According to r²SCAN+rVV10, Pr(HPO3)(H2PO2)·2H2O in P212121 has a me* of 1.90 m_0. According to r²SCAN+rVV10, C13H13N3O2 in P2_1 has a me* of 4.70 m_0. At the r²SCAN+U+rVV10 level, LiTlMoBr6 in P-3 shows a me* of 4.40 m_0. According to r²SCAN+rVV10, TlHS4 in P-1 has a me* of 0.81 m_0. At the r²SCAN level, LaBO3 in P-1 shows a me* of 14.00 m_0. At the r²SCAN+U level, NaTi8O13 in P1 shows a me* of 7.30 m_0. At the r²SCAN level, Bi6TiO8(PO4)2 in C2 shows a me* of 3.30 m_0. At the r²SCAN+rVV10 level, C5H3BrOS in P2_1/c shows a me* of 8.20 m_0. At the r²SCAN+rVV10 level, Na2HfBr6 in P-31m shows a me* of 3.70 m_0. At the r²SCAN+rVV10 level, SrSn3Cl8 in Pm-3m shows a me* of 0.46 m_0. According to r²SCAN+rVV10, K2TiAt6 in Fm-3m has a me* of 1.60 m_0. At the r²SCAN+rVV10 level, Li5CeTe4 in Immm shows a me* of 16.00 m_0. According to r²SCAN+U+rVV10, Rb2NiMnBr6 in Fm-3m has a me* of 0.90 m_0. At the r²SCAN+rVV10 level, KCeGeS4 in P2_1 shows a me* of 32.00 m_0. At the r²SCAN+rVV10 level, HfSe2Cl12 in Fdd2 shows a me* of 6.20 m_0. According to r²SCAN+rVV10, Tl2TiCl5F in I4mm has a me* of 2.20 m_0. According to r²SCAN+U, CrMoF6 in R-3 has a me* of 1.90 m_0. According to r²SCAN+rVV10, C11H12N2OS in P-1 has a me* of 11.00 m_0. According to r²SCAN, NaGeTaO5 in C2/c has a me* of 0.78 m_0. At the r²SCAN level, Cu2ICl in I-42d shows a me* of 0.23 m_0. According to r²SCAN+rVV10, BaSc2Te4 in Cmcm has a me* of 0.50 m_0. At the r²SCAN level, Cu2CdSnSeS3 in Cm shows a me* of 0.09 m_0. According to r²SCAN, Ca2YNpN4 in P2/m has a me* of 1.40 m_0. According to r²SCAN+rVV10, Sr2GeP2 in P2_1/c has a me* of 0.57 m_0.